Calculated properties

1. BrI3PbRb2 in No. 71: DFT-r2SCAN electron band mass 0.21 m_e
2. BaGa2O4 in No. 4: DFT-PBEsol electron band mass 0.36 m_e
3. ordered Cs0.5Rb1.5S in No. 115: vdW-DF electron band mass 0.34 m_e
4. InGaAlN3 in Cm: DFT-r2SCAN electron band mass 0.18 m_e
5. Ag2CdGeS2Se2 in No. 5: DFT-r2SCAN electron band mass 0.11 m_e
6. B3NP2 in No. 156: MGGAC electron band mass 0.52 m_e
7. Ba2BiO6Sc in No. 225: DFT-HSE06 (remark: doubtful) electron band mass 0.53 m_e
8. Cl6NaSr2Tl in No. 146: DFT-r2SCAN electron band mass 1.05 m_e